Calculated properties

| Compound | System | Functional | Remark | Energy of reactive adsorption from the gas phase, negative for exothermic adsorption [eV] |
|---|---|---|---|---|
| acetone adsorbed on amorphous SiO2 with 4.1 F per nm² | coverage 0.69 per nm², reacted: its O on 1 Si, 1 of its C on 1 O, inserted into a surface bond, and in the surface 1 Si-O bond opened | r2SCAN+rVV10 | not checked against measurements; one small patch, and a learned potential made the glass; the surface is metastable, as it has a lower form; other products may be lower | -1.00 |
| SiBr4 adsorbed on the clean, buckled-dimer Si(100)-p(2×2) surface | coverage 0.85 per nm², reacted: split into SiBr3 (on Si) and Br (on Si), 1 Br-Si bond opened | RPBE-D3//r2SCAN+rVV10 | the same calculation in r2SCAN+rVV10 missed its lab check; other products may be lower | -2.66 |